DFT results

Formula & Space group & Case & Method & Remark & Result \\
\hline
Ba$_{5}$Sb$_{4}$(100) surface & Cmce & outermost layer Sb, subsurface 2 Ba & r²SCAN+rVV10 & - & γ$_{surf}$ 0.64 J/m^2 \\
Y$_{3}$AgO$_{6}$(1$\bar{1}$0) surface & P$\bar{1}$ & outermost layer O, subsurface O and O & r2SCAN & - & offset of occupied surface levels above the VB edge 0.20 eV; average surface stress (f$_{xx}$ + f$_{yy}$)/2 (positive in tension) 1.4 N/m \\
Mn$_{2}$InCr$_{3}$Se$_{8}$(10$\bar{1}$0) surface & R$\bar{3}$m & outermost layer a half layer of Cr$_{2}$Se$_{4}$, subsurface Se, from the bulk band edges & HSE06 & - & E$_{vac}$ − E$_{CBM}$ 4.87 eV \\
In$_3$GaN$_4$ & Cm & In-site Dy, 2a site at x = 0.24, y = 0, z = 0.91, in equilibrium with the competing phases the host would decompose into & r²SCAN with HSE06 band edges & - & formation energy (E$_{F}$ = E$_{g}$/2) 0.67 eV \\
Mn(OH)Cl(101) surface & Pnma & outermost layer Cl, subsurface Cl and H & r²SCAN+U+rVV10 & - & site-projected magnetic moment of the outermost Mn atoms 4.19 μB \\
Sr$_{3}$CuIrO$_{6}$(110) surface & C2/c & outermost layer SrO, subsurface O and, on the other side, outermost layer Cu, subsurface O & r2SCAN & - & averaged surface energy E$_{surf}$ 1.13 J/m^2; half the trace of the mean surface stress tensor (tensile positive) 0.8 N/m \\
WS2 & - & B migration by the interstitial mechanism, bulk 2H, charge -1 & HSE06 & this method missed its lab check & barrier height for (0 0 1) in-plane migration 1.80 eV \\
Co$_{2}$Fe$_{0.75}$Mn$_{0.25}$Al & Fm$\bar{3}$m & disordered solid solution & r2SCAN & - & average Co–Fe nearest-neighbor distance 2.44 angstrom; average Co–Mn nearest-neighbor distance 2.47 angstrom \\
CaAgScS$_{3}$ & P2$_{1}$/m & lanthanum incorporated on the calcium sublattice (La$_{Ca}$) & r²SCAN with HSE06 band edges & - & ε(0/1+) − E$_{v}$ 1.54 eV; E$_{c}$ − ε(0/1+) 0.02 eV \\
Bi$_{3}$GaO$_{6}$(010) surface & Cmc2$_{1}$ & outermost layer 2 O, subsurface O & r2SCAN & - & vertical relaxation of surface oxygen (negative towards the centre of the slab) -0.11 angstrom \\
TiTe$_{2}$ (titanium(IV) telluride) & P$\bar{3}$m1 & - & r²SCAN+rVV10 & - & monolayer strain on release from the crystal -0.5 %; interlayer distance in the bulk crystal 6.62 angstrom; nearest atom-pair distance across the interlayer gap 3.89 angstrom \\
SrPdGe$_{3}$(001) surface & I4mm & outermost layer a half layer of Sr, subsurface Pd & r2SCAN & - & E$_{vac}$ − E$_{F}$ 2.01 eV \\